DFT results

Mg3SSeTe in P3m1, trigonal, Sb on the Mg site (SbMg) (next to 1 S and 3 Se), 1 of 12 replaced / MACE-MPA-0 (machine-learned potential) / substitution energy: 3.57 eV
Be5O4S in R3m, rhombohedral, Se on the S site (SeS), 1 of 4 replaced / DFT-PBEsol / substitution energy: 1.95 eV
magnesium antimonate (MgSb2O6) in P4_2/mnm, tetragonal, F on the O site (FO) (site 1 of 2), 1 of 24 replaced / r²SCAN+D3(BJ)-ATM / substitution energy: 0.43 eV
Cs2PdC2 in P-3m1, Ga substituting for C, 1 in 12 / DFT (LDA) / substitution energy: 2.64 eV
Ca2Mg3Si (calcium magnesium silicide) in R-3m, rhombohedral, Ga on the Si site (GaSi), 1 of 4 replaced / DFT-PBE / substitution energy: -0.34 eV
GaAlCO in P3m1, trigonal, Si on the Al site (SiAl), 1 of 9 replaced / AM05 (remark: doubtful: it includes the strain energy of another functional's geometry) / substitution energy: 1.64 eV
GeSi2 in P1, triclinic, Co on the Si site (CoSi) (site 2 of 8), 1 of 16 replaced / DFT-PBEsol (remark: doubtful: it includes the strain energy of another functional's geometry) / substitution energy: 1.38 eV
YScAl4N6 (yttrium scandium aluminum nitride) in Cm, monoclinic, C on the N site (CN) (site 2 of 4), 1 of 18 replaced / DFT-PBE (remark: doubtful: it includes the strain energy of another functional's geometry) / substitution energy: 4.27 eV